DFT results

We ran HSE06 on ordered Sn0.25Ge0.75Se in Pm, #6 and found that its calculated band gap is 1.06 eV.
We ran LDA on PtSnS4 in P-3m1, #164 and found that its elastic constant C13 is 36.94 GPa, its elastic constant C33 is 44.14 GPa, its elastic constant C44 is 24.60 GPa and its Poisson's ratio (Hill average) is 0.258.
When LiHV2O6 in R3, #146 (lattice fixed to that of LiHNb2O6) is calculated with PBE, the mean distance to the nearest neighbour is 1.683 Å and the mean distance from the V site to its first shell of neighbours is 1.882 Å.
When a two-dimensional structure of GaS is calculated with PBE (remark: doubtful), the electron affinity is 3.82 eV.
When SnGeSi10 in Cm (+2.4% biaxial strain in the (001) plane, other dimensions held) is calculated with PBEsol (remark: doubtful: the gap is so narrow that the bands may be inverted), the hole mass (harmonic mean over directions) is 0.181 m_e.
We ran PBE on Ga7P5As2 in R3m and found that its hole mass (harmonic mean over directions) is 0.160 m_e, its shear modulus (Hill average) is 48.02 GPa, its Young's modulus (Hill average) is 117.8 GPa, its elastic constant C11 is 143.7 GPa and its elastic constant C12 is 40.44 GPa.
We ran r2SCAN on NbTiGe2Si2 in F222, #22 (lattice fixed to that of TiVGe2Si2) and found that its density of states within about 0.2 eV of the Fermi level is 0.231 states/eV per atom.
When PtIrSi2 in Pmn2_1, #31 is calculated with SevenNet-0 (machine-learned potential), the volume is 15.0 Å³ per atom.